Simulation summary

pyrochlore cadmium pyroantimonate, [001] axis strained uniaxially by +3% by DFT (PBEsol) => strain energy 7.037 meV per atom, uniaxial tensile stress (negative in compression) 6.223 GPa
titania in Fd-3m, under uniaxial strain of -2.4% in the [001] direction, other dimensions fixed by Buckingham (force field) => strain energy 4.077 meV per atom, uniaxial tensile stress (negative in compression) -2.152 GPa
HgIn in R-3m, -1.2% biaxial strain in the (0001) plane by PET-OMAD-S (machine-learned potential) => strain energy 0.922 meV per atom, average in-plane stress (tensile positive) -0.553 GPa
Ba2SbI in P4/mmm, (001) plane strained biaxially by +2.4%, remaining dimensions unchanged by DFT (PBE) => strain energy 8.697 meV per atom, average in-plane stress (tensile positive) 1.224 GPa
selenium in P3121, biaxial ε_∥ = -2%, (0001) plane by PET-MAD-S 1.6+D3(BJ) (machine-learned potential) (remark: doubtful: it relaxed to a cell whose proportions differ from the given one's by over 8%) => strain energy 1.248 meV per atom, average in-plane stress (tensile positive) -0.380 GPa
ordered InGa0.5Al0.5O3 in R3, biaxial ε_∥ = +1.6%, (0001) plane by SevenNet-0 (machine-learned potential) => strain energy 6.446 meV per atom, average in-plane stress (tensile positive) 5.655 GPa
TaMoC2 in P4/mmm, +2% uniaxial strain along [110], other dimensions held by PET-MAD-S 1.6 (machine-learned potential) => strain energy 7.381 meV per atom, uniaxial tensile stress (negative in compression) 10.77 GPa
V3GeSe8, sheet, +2.4% biaxial strain in its plane by PET-OMat-S (machine-learned potential) => strain energy 8.378 meV per atom, mean in-plane 2D stress (positive = tensile) 1.536 N/m
ordered Mg0.4Zn0.6O in R3m, biaxial ε_∥ = -1.5%, (11-20) plane by rigid-ion Morse (force field) => strain energy 3.337 meV per atom, average in-plane stress (tensile positive) -2.961 GPa
LaAgSb2 in P4/nmm, biaxial ε_∥ = +1.2%, (100) plane by PET-OMAD-S (machine-learned potential) => strain energy 1.927 meV per atom, average in-plane stress (tensile positive) 1.059 GPa
Ba2ZrPbO6 in P4/mmm, [001] axis strained uniaxially by -3% by PW91 => strain energy 10.21 meV per atom, uniaxial tensile stress (negative in compression) -7.165 GPa
Hf2Ti2AlN3 in P63/mmc, -1% biaxial strain in the (0001) plane by PET-MAD-S 1.6 (machine-learned potential) => strain energy 2.600 meV per atom, average in-plane stress (tensile positive) -3.378 GPa
Ru7Co in P4/mmm, [001] axis strained uniaxially by +0.8% by GFN1-xTB (tight binding) => strain energy 0.854 meV per atom, uniaxial tensile stress (negative in compression) 2.045 GPa
carbon, free-standing 2D crystal, uniaxial strain ε_yy = +2%, y in-plane and ⊥ shortest lattice vector by LAK => strain energy 10.99 meV per atom, 2D uniaxial stress σ (positive in tension) 7.004 N/m
Al2BN3, sheet, -1% biaxial strain in its plane by PBE+D3 => strain energy 5.635 meV per atom, mean in-plane 2D stress (positive = tensile) -2.537 N/m
PbSi5N8 in R-3m, biaxial ε_∥ = +3%, (0001) plane by DFT (PBEsol) => strain energy 30.75 meV per atom, average in-plane stress (tensile positive) 16.59 GPa
ordered AlSe0.5S0.5 in P-6m2, biaxial ε_∥ = +1.5%, (0001) plane by revPBE+D3(BJ) => strain energy 3.996 meV per atom, average in-plane stress (tensile positive) 1.906 GPa
Sr2HfMnO6 in P4/mmm, [001] axis strained uniaxially by -3% by PET-OMat-S (machine-learned potential) (remark: not the ground state) => strain energy 11.56 meV per atom, uniaxial tensile stress (negative in compression) -9.845 GPa
ordered Ba0.5Sr0.5HfO3 in P4/mmm, [010] axis strained uniaxially by -1% by SevenNet-0 (machine-learned potential) => strain energy 1.077 meV per atom, uniaxial tensile stress (negative in compression) -2.373 GPa
Ga2AlP3 in P3m1, -1.2% biaxial strain in the (0001) plane by MACE-MPA-0+D3(BJ) (machine-learned potential) => strain energy 3.356 meV per atom, average in-plane stress (tensile positive) -2.238 GPa
SnSiO4 in P2, +1% biaxial strain in the (001) plane by SevenNet-0 (machine-learned potential) => strain energy 0.412 meV per atom, average in-plane stress (tensile positive) 0.412 GPa
BeO in P42/mnm, +2% biaxial strain in the (001) plane by PBEsol+D3 => strain energy 6.046 meV per atom, average in-plane stress (tensile positive) 6.938 GPa
Mn2FeNi in P4mm, under uniaxial strain of +4.5% in the [100] direction, other dimensions fixed by MEAM (force field) => strain energy 16.02 meV per atom, uniaxial tensile stress (negative in compression) 8.839 GPa
rutile stannic oxide in P42/mnm, +2.25% [100]/[001] shear strain by PBE+D3(BJ) => strain energy 1.541 meV per atom, τ_shear 1.707 GPa
tsumoite (bismuth monotelluride), biaxial ε_∥ = -0.5%, (0001) plane by GFN1-xTB (tight binding) => strain energy 0.233 meV per atom, average in-plane stress (tensile positive) -0.250 GPa
Zr2HfSnTe8, free-standing 2D crystal, biaxial in-plane strain ε = +1.6% by MACE-MPA-0 (machine-learned potential) => strain energy 3.297 meV per atom, mean in-plane 2D stress (positive = tensile) 0.652 N/m
BeZn3Te4 in P3m1, +5.4% [1-100]/[0001] shear strain by DFT (PBEsol) => strain energy 5.178 meV per atom, τ_shear 1.156 GPa
indium(III) nitride, biaxial ε_∥ = +0.75%, (0001) plane by PBE+D3(BJ) => strain energy 1.200 meV per atom, average in-plane stress (tensile positive) 1.587 GPa
ordered Ge0.125Si0.875 in Amm2, [001] axis strained uniaxially by -0.5% by CHGNet 0.3.0 (machine-learned potential) => strain energy 0.115 meV per atom, uniaxial tensile stress (negative in compression) -0.332 GPa
alpha-silicon nitride, biaxial ε_∥ = +1.6%, (10-10) plane by GFN1-xTB (tight binding) => strain energy 6.239 meV per atom, average in-plane stress (tensile positive) 5.393 GPa
ordered Cd0.5Hg0.5O in P4/mmm, (001) plane strained biaxially by +2.4%, remaining dimensions unchanged by MACE-MPA-0 (machine-learned potential) => strain energy 12.04 meV per atom, average in-plane stress (tensile positive) 5.265 GPa
Si7Ge3Sn4 in Imm2, under uniaxial strain of +1.5% in the [010] direction, other dimensions fixed by PET-OMat-S (machine-learned potential) => strain energy 1.998 meV per atom, uniaxial tensile stress (negative in compression) 1.668 GPa